Sn$_{2}$GeSi in C2/m was studied in WC (remark: doubtful), where its density of states within about 0.2 eV of the Fermi energy equals 0.072 states/eV per atom.